Calculated properties

intermetallic IrRh2Pt (I-4m2) by r2SCAN+SOC → formation enthalpy 0.0 eV/atom